Calculated properties

We ran transition-state theory on r2SCAN+rVV10 (no better than guessing on published processes) on the initial uptake of HfCl4 after the inhibitor acetylacetone (enol) (100 Pa; a layer with a one-molecule gap in each cell wherever it stays) on bare Pt(111) versus amorphous SiO2 with 4.1 OH per nm² (precursor at 10 Pa) (remark: this method missed its lab check on sticking probabilities; first steps on ideal surfaces, not a film's selectivity; one patch of a glass that a learned potential made; the slab has a lower form; this approach missed its lab check on selectivity; uptake on Pt(111) may be too high) and found that its log10 of the ratio of the uptake rate on Pt(111) to that on SiO$_{2}$ at 150 °C is 0.0 and its log10 of the ratio of the uptake rate on Pt(111) to that on SiO$_{2}$ at 250 °C is 0.0.